interstitial H near SiO<sub>2</sub> on Si-strained Si<sub>0.5</sub>Ge<sub>0.5</sub>(001), 0.6 Å from interface 1 in a-SiO<sub>2</sub>, bonded to 2 Si for q = +1 and to 1 Si for q = -1 / HSE06 (remark: one site in one model; its rebonding leaves an atom further out short of a bond; this method missed its lab check) / (+1/-1) charge transition level above the VBM of Si<sub>0.5</sub>Ge<sub>0.5</sub>: 0.18 eV / E<sub>c</sub> − E(+1/-1), Si<sub>0.5</sub>Ge<sub>0.5</sub>: 0.56 eV / +1/-1 CTL referenced to the VBM of amorphous SiO<sub>2</sub>: 4.20 eV / (+1/-1) charge transition level below the CBM of amorphous SiO<sub>2</sub>: 3.27 eV
Ge vacancy with added H near the interface of pseudomorphic Si0.5Ge0.5 on Si(001), within Si<sub>0.5</sub>Ge<sub>0.5</sub>, 3.5 Å from interface no. 1 / HISS (remark: one site in one model; one charge is only metastable; the same calculation in HSE06 missed its lab check) / (+1/0) charge transition level above the VBM of Si<sub>0.5</sub>Ge<sub>0.5</sub>: -0.15 eV